Calculated properties

r²SCAN gives rhombohedral B2 Ba1 O6 Rh1 (R-3, #148) a volume of 12.4 Å³/atom.